Simulation summary

AM05 gives CdS<sub>5</sub>Se<sub>3</sub>Zn<sub>7</sub> [P3m1, No. 156] a calculated direct band gap of 0.844 eV.